{"formula": "TaFeCoSi", "sg": "F-43m", "xc": "BEEF-vdW", "c12 [GPa]": 191.5, "c44 [GPa]": 104.8, "largest atomic spin magnetic moment [μB]": 1.088, "Voigt-Reuss-Hill Poisson ratio ν_VRH": 0.340, "isotropic aggregate V_P [km/s]": 5.654, "transverse acoustic velocity v_T in polycrystalline form [km/s]": 2.784}
{"formula": "mercurous nitrite", "sg": "P21/c", "case": "at 6 GPa", "xc": "rVV10", "volume per atom [Å^3/atom]": 13.4}
{"formula": "PNS", "sg": "P32", "xc": "TM", "volume per atom [Å^3/atom]": 15.9}
{"formula": "WTiSi2", "sg": "P21/m", "xc": "HSE06", "calculated energy band gap [eV]": 0.00}
{"formula": "ZrSi7", "sg": "Fm-3m", "xc": "r2SCAN", "remark": "doubtful", "density of states within about 0.2 eV of the Fermi energy [states/eV per atom]": 0.365}
{"formula": "Hf4CoAg", "sg": "P4/mmm", "xc": "PBEsol+SOC", "magnetization M [μB per atom]": 0.08}
{"formula": "AgAlSeTe", "sg": "Cc", "xc": "r2SCAN", "harmonic average of the effective mass of holes over crystal directions [m₀]": 0.360, "maximum phonon frequency at Γ (simulation cell) [cm⁻¹]": 349.4}
{"formula": "hexagonal delafossite ScCuO2", "case": "-2% uniaxial strain along [0001]", "xc": "r2SCAN", "strain energy E_s [meV atom⁻¹]": 5.105, "applied uniaxial stress (σ > 0 for tension) [GPa]": -6.359}